Computed values

* low-density non-crystalline InGaZnO4 (mass density 5.24 g/cm³), Zn atom (bonded to 4 O at 1.92 to 2.11 Å), non-defective cell, melt-quench realization 4: LAK on r2SCAN geometries (remark: such values missed their lab check; a learned potential made the glass) electric quadrupole interaction constant C_Q(⁶⁷Zn) -18.8 MHz